First-principles data

[r²SCAN] Al2RbCsS4 [C2], -2% uniaxial strain along [010]: volume = 29.8 Å³/atom
[TM] Ag2Au [Immm]: volume = 16.9 Å³/atom
[r2SCAN+SOC] AgY2Cd [P4/mmm]: density of states within about 0.2 eV of the Fermi level = 0.745 states/eV per atom, mean Fermi velocity = 3.761 10⁵ m/s
[DFT-LDA] GeSi4C5 [Imm2]: volume = 10.5 Å³/atom
[GGA-PBEsol] Al6GaP2As5 [R3m]: volume = 22.1 Å³/atom
[GGA-PBEsol] YInSc2N4 [C2/m]: bulk modulus = 190 GPa
[revPBE0] AlRbSi [P6_3/mmc], on the lattice of KAlSi: calculated band gap = 1.56 eV
[r2SCAN+D3(BJ)] rhombohedral BiBaO3, +1.6% uniaxial strain along [0001], other dimensions held: energy relative to the unstrained cell = 2.268 meV/atom, uniaxial stress, positive in tension = 2.726 GPa
[MACE-MPA-0+D3(BJ) (machine-learned potential)] 1T-HfS2 [P-3m1], +1% uniaxial strain along [1-100]: energy relative to the unstrained cell = 0.961 meV/atom, uniaxial stress, positive in tension = 1.417 GPa
[r²SCAN] YPdP [P63/mmc], +2% biaxial strain in the (0001) plane: strain normal to the (0001) plane = -1.924 %
[DFT-LDA] Ga2NiS4 [C2/m] (remark: doubtful: it includes the strain energy of another functional's geometry): formation energy = -0.64 eV/atom
[PET-OMAD-S (machine-learned potential)] AgNi4Zr [F-43m], +1.2% biaxial strain in the (001) plane: energy relative to the unstrained cell = 3.241 meV/atom, mean in-plane stress, positive in tension = 3.320 GPa
[HSE] Mn5SSe3Te [R3m], on the lattice of Zn5SSe3Te: largest spin moment on one atom = 4.517 μB
[r²SCAN] HgCdSe2 [P-4m2]: highest zone-centre vibration of the computed cell = 180.4 cm⁻¹, energy of mixing from CdSe and HgSe in the F-43m structure = 5.292 meV/atom
[HSE] PtSrO3 [Imma], +2% biaxial strain in the (100) plane, other dimensions held: calculated smallest direct gap = 1.388 eV, energy relative to the unstrained cell = 13.15 meV/atom, mean in-plane stress, positive in tension = 8.126 GPa
[PET-OMat-S+D3(BJ) (machine-learned potential)] CuCNSe [R3m]: shear modulus (Hill average) = 13.55 GPa, Young's modulus (Hill average) = 37.23 GPa, elastic constant C11 = 53.59 GPa, elastic constant C12 = 32.87 GPa, elastic constant C13 = 34.13 GPa, elastic constant C33 = 193.5 GPa
[r²SCAN] Ga2BiLaO6 [R3] (remark: without LO-TO splitting): highest zone-center phonon frequency = 707 cm-1
[PBEsol+DMFT] TiW3 [Pm-3n]: largest lasting moment of a d shell in the paramagnet = 0.209 μB, largest instantaneous moment of a d shell = 1.581 μB, mass enhancement of the quasiparticles = 1.091
[r²SCAN] CdZnMg2Te4 [Pm]: static dielectric constant = 8.8
[r²SCAN] AgGaSe2O8 [C2/m] (remark: doubtful): hole mass (harmonic mean over directions) = 4.348 m_e
[r²SCAN] HfNbRuCu [Pmmm]: volume = 16.1 Å³/atom
[r2SCAN+D3(BJ)] MoSeTe [Pm]: lattice constant a = 5.904 Å, lattice constant b = 3.415 Å, lattice constant c = 7.157 Å, density = 7.166 g/cm³, mean distance to the nearest neighbour = 2.590 Å, β of the conventional cell = 103.7 °
[DD-RSH-CAM] Pb2Pt3Ti3Si [P3m1]: calculated smallest direct gap = 1.330 eV
[r²SCAN] AgAu [Fd-3m]: density = 14.56 g/cm³, mean distance to the nearest neighbour = 2.908 Å, lattice constant a = 8.224 Å, mean distance from the Au site to its 12 nearest neighbours = 2.908 Å